PtAl2 [Fm-3m], Nb migration by the vacancy mechanism, on Al's site, paired with a vacancy of Al, rich limits set by the pure elements or spontaneous vacancies, ignoring other compounds
functional: r²SCAN
remark: this method missed its lab check; diffusion in real samples may be far faster
diffusion activation energy at the equilibrium vacancy concentration under Pt-rich conditions: 2.13 eV
diffusion activation energy at the equilibrium vacancy concentration under Al-rich conditions: 3.58 eV

ZrC [Fm-3m], Mg migration by the vacancy mechanism, on Zr's site, paired with a vacancy of Zr, rich limits set by the pure elements or spontaneous vacancies, ignoring other compounds
functional: RPBE on r2SCAN geometries
remark: the same calculation in r2SCAN missed its lab check; a lower path may be missing; diffusion in real samples may be far faster
diffusion activation energy at the equilibrium vacancy concentration under Zr-rich conditions: 10.05 eV
diffusion activation energy at the equilibrium vacancy concentration under C-rich conditions: 9.17 eV

HfC [Fm-3m], Zn migration by the vacancy mechanism, on Hf's site, paired with a vacancy of Hf, rich limits set by the pure elements or spontaneous vacancies, ignoring other compounds
functional: optB86b-vdW on r2SCAN geometries
remark: the same calculation in r2SCAN missed its lab check; diffusion in real samples may be far faster
diffusion activation energy at the equilibrium vacancy concentration under Hf-rich conditions: 11.18 eV
diffusion activation energy at the equilibrium vacancy concentration under C-rich conditions: 9.76 eV

titanium mononitride (TiN) [Fm-3m], vacancy-mediated migration of Rh, Ti sublattice, paired with V_Ti, rich limits at the elemental references or the onset of spontaneous vacancy formation, other compounds not considered
functional: PBEsol on r2SCAN geometries
remark: the same calculation in r2SCAN missed its lab check; diffusion in real samples may be far faster
diffusion activation energy at the equilibrium vacancy concentration under Ti-rich conditions: 5.20 eV
diffusion activation energy at the equilibrium vacancy concentration under N-rich conditions: 2.66 eV

iridium (Ir) [Fm-3m], vacancy-mediated migration of Be, substitutional on the Ir site, paired with V_Ir
functional: RPBE on r2SCAN geometries
remark: the same calculation in r2SCAN missed its lab check on differences between solutes
Q with thermal equilibrium vacancies: 3.19 eV
Q at fixed vacancy concentration: 1.71 eV

copper (Cu) [Fm-3m], vacancy-mediated migration of Y, substitutional on the Cu site, paired with V_Cu
functional: optB86b-vdW on r2SCAN geometries
remark: the same calculation in r2SCAN missed its lab check on differences between solutes
Q with thermal equilibrium vacancies: 1.26 eV
Q at fixed vacancy concentration: 0.12 eV

molybdenum monocarbide (MoC) [P-6m2], vacancy-mediated migration of Rh, Mo sublattice, paired with V_Mo, rich limits at the elemental references or the onset of spontaneous vacancy formation, other compounds not considered
functional: RPBE on r2SCAN geometries
remark: the same calculation in r2SCAN missed its lab check; diffusion in real samples may be far faster
diffusion activation energy at the equilibrium vacancy concentration under Mo-rich conditions: 8.28 eV
diffusion activation energy at the equilibrium vacancy concentration under C-rich conditions: 7.91 eV

rhenium (Re) [P6₃/mmc], vacancy-mediated migration of Nb, substitutional on the Re site, paired with V_Re
functional: PBEsol on r2SCAN geometries
remark: the same calculation in r2SCAN missed its lab check on differences between solutes
Q with thermal equilibrium vacancies: 4.91 eV
Q at fixed vacancy concentration: 1.42 eV

scandium trialuminide (Al₃Sc) [Pm-3m], vacancy-mediated migration of Cd, Al sublattice, paired with V_Al, rich limits at the elemental references or the onset of spontaneous vacancy formation, other compounds not considered
functional: RPBE on r2SCAN geometries
remark: the same calculation in r2SCAN missed its lab check; diffusion in real samples may be far faster
diffusion activation energy at the equilibrium vacancy concentration under Al-rich conditions: 2.25 eV
diffusion activation energy at the equilibrium vacancy concentration under Sc-rich conditions: 1.67 eV

tungsten (W) [Pm-3n], vacancy-mediated migration of Be, substitutional on the W site, paired with V_W
functional: optB86b-vdW on r2SCAN geometries
remark: the same calculation in r2SCAN missed its lab check on differences between solutes
Q with thermal equilibrium vacancies: 5.96 eV
Q at fixed vacancy concentration: 2.35 eV

osmium (Os) [P6₃/mmc], vacancy-mediated migration of Cr, substitutional on the Os site, paired with V_Os
functional: r²SCAN
remark: this method missed its lab check on differences between solutes
Q with thermal equilibrium vacancies: 6.30 eV
Q at fixed vacancy concentration: 3.03 eV

vanadium mononitride (VN) [P-6m2], vacancy-mediated migration of Ag, substitutional on the V site, paired with a V vacancy, chemical potentials limited by the elemental phases or spontaneous vacancy formation, competing compounds neglected
functional: RPBE on r2SCAN geometries
remark: the same calculation in r2SCAN missed its lab check; a structure wasn't relaxed in its final electronic state; diffusion in real samples may be far faster
diffusion activation energy at the equilibrium vacancy concentration under V-rich conditions: 6.21 eV
diffusion activation energy at the equilibrium vacancy concentration under N-rich conditions: 4.26 eV

ruthenium aluminide (RuAl) [Pm-3m], vacancy-mediated migration of Ca, Ru sublattice, paired with V_Ru, rich limits at the elemental references or the onset of spontaneous vacancy formation, other compounds not considered
functional: PBEsol on r2SCAN geometries
remark: the same calculation in r2SCAN missed its lab check; an upper bound; diffusion in real samples may be far faster
diffusion activation energy at the equilibrium vacancy concentration under Ru-rich conditions: 3.73 eV
diffusion activation energy at the equilibrium vacancy concentration under Al-rich conditions: 2.48 eV

RhAl [Pm-3m], Pt migration by the vacancy mechanism, on Rh's site, paired with a vacancy of Rh, rich limits set by the pure elements or spontaneous vacancies, ignoring other compounds
functional: r²SCAN
remark: this method missed its lab check; an upper bound; diffusion in real samples may be far faster
diffusion activation energy at the equilibrium vacancy concentration under Rh-rich conditions: 5.18 eV
diffusion activation energy at the equilibrium vacancy concentration under Al-rich conditions: 3.40 eV

Mo₃Al [Pm-3n], vacancy-mediated migration of Os, Mo sublattice, paired with V_Mo, rich limits at the elemental references or the onset of spontaneous vacancy formation, other compounds not considered
functional: PBEsol on r2SCAN geometries
remark: the same calculation in r2SCAN missed its lab check; an upper bound; diffusion in real samples may be far faster
diffusion activation energy at the equilibrium vacancy concentration under Mo-rich conditions: 6.48 eV
diffusion activation energy at the equilibrium vacancy concentration under Al-rich conditions: 6.16 eV

titanium monosilicide (TiSi) [Pnma], vacancy-mediated migration of Al, replacing silicon, paired with a silicon vacancy, axes b < c < a, rich limits from the pure elements or spontaneous vacancy formation, competing compounds not considered
functional: optB86b-vdW on r2SCAN geometries
remark: the same calculation in r2SCAN missed its lab check; diffusion in real samples may be far faster
diffusion activation energy at the equilibrium vacancy concentration under Ti-rich conditions: 4.08 eV
diffusion activation energy at the equilibrium vacancy concentration under Si-rich conditions: 5.63 eV

tantalum mononitride (TaN) [P-6m2], vacancy-mediated migration of Sc, Ta sublattice, paired with V_Ta, rich limits at the elemental references or the onset of spontaneous vacancy formation, other compounds not considered
functional: RPBE on r2SCAN geometries
remark: the same calculation in r2SCAN missed its lab check; diffusion in real samples may be far faster
diffusion activation energy at the equilibrium vacancy concentration under Ta-rich conditions: 6.17 eV
diffusion activation energy at the equilibrium vacancy concentration under N-rich conditions: 4.28 eV

titanium disilicide (TiSi₂) [Cmcm], vacancy-mediated migration of Bi, on the Si site, paired with a V_Si, axes a < c < b, rich limits from the pure elements or spontaneous vacancy formation, competing phases ignored
functional: optB86b-vdW on r2SCAN geometries
remark: the same calculation in r2SCAN missed its lab check; diffusion in real samples may be far faster
diffusion activation energy at the equilibrium vacancy concentration under Ti-rich conditions: 0.21 eV
diffusion activation energy at the equilibrium vacancy concentration under Si-rich conditions: 1.06 eV

vanadium aluminum carbide (V₂AlC) [P6₃/mmc], vacancy-mediated migration of Ga, substitutional on the Al site, paired with V_Al
functional: RPBE on r2SCAN geometries
remark: the same calculation in r2SCAN missed its lab check; diffusion in real samples may be far faster
activation energy of diffusion with equilibrium vacancies, referenced to bulk Al: 3.33 eV

titanium diboride (TiB₂) [P6/mmm], vacancy-mediated migration of K, Ti sublattice, paired with V_Ti, rich limits at the elemental references or the onset of spontaneous vacancy formation, other compounds not considered
functional: optB86b-vdW on r2SCAN geometries
remark: the same calculation in r2SCAN missed its lab check; may not be converged with the cell's size; diffusion in real samples may be far faster
diffusion activation energy at the equilibrium vacancy concentration under Ti-rich conditions: 10.54 eV
diffusion activation energy at the equilibrium vacancy concentration under B-rich conditions: 7.25 eV

ruthenium monosilicide (RuSi) [Pm-3m], vacancy-mediated migration of Al, Ru sublattice, paired with V_Ru, rich limits at the elemental references or the onset of spontaneous vacancy formation, other compounds not considered
functional: PBEsol on r2SCAN geometries
remark: the same calculation in r2SCAN missed its lab check; may not be converged with the cell's size; an upper bound; diffusion in real samples may be far faster
diffusion activation energy at the equilibrium vacancy concentration under Ru-rich conditions: 5.15 eV
diffusion activation energy at the equilibrium vacancy concentration under Si-rich conditions: 4.23 eV

RuTi [Pm-3m], vacancy-mediated migration of Ca, starting pair Ca_Ru–V_Ru, lowest pair with Ca at Ti's site, elemental or spontaneous-vacancy rich limits, no competing compounds
functional: RPBE on r2SCAN geometries
remark: the same calculation in r2SCAN missed its lab check; a structure wasn't relaxed in its final electronic state; may not be converged with the cell's size; an upper bound; diffusion in real samples may be far faster
diffusion activation energy at the equilibrium vacancy concentration under Ru-rich conditions: 6.10 eV
diffusion activation energy at the equilibrium vacancy concentration under Ti-rich conditions: 4.62 eV

trinickel silicide (Ni₃Si) [Pm-3m], vacancy-mediated migration of Co, Ni sublattice, paired with V_Ni, rich limits at the elemental references or the onset of spontaneous vacancy formation, other compounds not considered
functional: r²SCAN
remark: this method missed its lab check; an upper bound; diffusion in real samples may be far faster
diffusion activation energy at the equilibrium vacancy concentration under Ni-rich conditions: 2.69 eV
diffusion activation energy at the equilibrium vacancy concentration under Si-rich conditions: 2.11 eV

ditantalum nitride (Ta₂N) [P-31m], vacancy-mediated migration of vanadium, Ta sublattice, paired with V_Ta, rich limits at the elemental references or the onset of spontaneous vacancy formation, other compounds not considered
functional: r²SCAN
remark: this method missed its lab check; diffusion in real samples may be far faster
diffusion activation energy at the equilibrium vacancy concentration under Ta-rich conditions: 5.94 eV
diffusion activation energy at the equilibrium vacancy concentration under N-rich conditions: 4.39 eV

elemental silver (Ag) [Fm-3m], vacancy-mediated migration of Bi, substitutional on the Ag site, paired with V_Ag
functional: PBEsol on r2SCAN geometries
remark: the same calculation in r2SCAN missed its lab check on differences between solutes
Q with thermal equilibrium vacancies: 1.54 eV
Q at fixed vacancy concentration: 0.55 eV

tungsten carbide (WC) [P-6m2], vacancy-mediated migration of Zn, W sublattice, paired with V_W, rich limits at the elemental references or the onset of spontaneous vacancy formation, other compounds not considered
functional: optB86b-vdW on r2SCAN geometries
remark: the same calculation in r2SCAN missed its lab check; diffusion in real samples may be far faster
diffusion activation energy at the equilibrium vacancy concentration under W-rich conditions: 9.16 eV
diffusion activation energy at the equilibrium vacancy concentration under C-rich conditions: 8.67 eV

hafnium diboride (HfB₂) [P6/mmm], vacancy-mediated migration of Ca, Hf sublattice, paired with V_Hf, rich limits at the elemental references or the onset of spontaneous vacancy formation, other compounds not considered
functional: optB86b-vdW on r2SCAN geometries
remark: the same calculation in r2SCAN missed its lab check; may not be converged with the cell's size; diffusion in real samples may be far faster
diffusion activation energy at the equilibrium vacancy concentration under Hf-rich conditions: 11.26 eV
diffusion activation energy at the equilibrium vacancy concentration under B-rich conditions: 8.14 eV

molybdenum phosphide (MoP) [P-6m2], vacancy-mediated migration of Ir, P sublattice, paired with V_P, rich limits at the elemental references or the onset of spontaneous vacancy formation, other compounds not considered
functional: PBEsol on r2SCAN geometries
remark: the same calculation in r2SCAN missed its lab check; an upper bound; diffusion in real samples may be far faster
diffusion activation energy at the equilibrium vacancy concentration under Mo-rich conditions: 3.10 eV
diffusion activation energy at the equilibrium vacancy concentration under P-rich conditions: 4.63 eV

IrO2 [P42/mnm], Pd migration by the vacancy mechanism, on Ir's site, paired with a vacancy of Ir, rich limits set by the pure elements or spontaneous vacancies, ignoring other compounds
functional: RPBE on r2SCAN geometries
remark: the same calculation in r2SCAN missed its lab check; a structure wasn't relaxed in its final electronic state; diffusion in real samples may be far faster
diffusion activation energy at the equilibrium vacancy concentration under Ir-rich conditions: 6.01 eV
diffusion activation energy at the equilibrium vacancy concentration under O-rich conditions: 4.18 eV

divanadium nitride (V₂N) [P-31m], vacancy-mediated migration of Ag, substitutional on the V site, paired with a V vacancy, chemical potentials limited by the elemental phases or spontaneous vacancy formation, competing compounds neglected
functional: r²SCAN
remark: this method missed its lab check; diffusion in real samples may be far faster
diffusion activation energy at the equilibrium vacancy concentration under V-rich conditions: 5.07 eV
diffusion activation energy at the equilibrium vacancy concentration under N-rich conditions: 3.42 eV

zirconium diboride (ZrB₂) [P6/mmm], vacancy-mediated migration of Sb, Zr sublattice, paired with V_Zr, rich limits at the elemental references or the onset of spontaneous vacancy formation, other compounds not considered
functional: RPBE on r2SCAN geometries
remark: the same calculation in r2SCAN missed its lab check; may not be converged with the cell's size; an upper bound; diffusion in real samples may be far faster
diffusion activation energy at the equilibrium vacancy concentration under Zr-rich conditions: 9.21 eV
diffusion activation energy at the equilibrium vacancy concentration under B-rich conditions: 6.22 eV

dinickel silicide (Ni₂Si) [Pnma], vacancy-mediated migration of Ru, at a Ni lattice site with a paired Ni vacancy, cell axes ordered b < a < c, rich limits bounded by the pure elements or by spontaneously forming vacancies, no competing compounds included
functional: optB86b-vdW on r2SCAN geometries
remark: the same calculation in r2SCAN missed its lab check; diffusion in real samples may be far faster
diffusion activation energy at the equilibrium vacancy concentration under Ni-rich conditions: 2.50 eV
diffusion activation energy at the equilibrium vacancy concentration under Si-rich conditions: 1.69 eV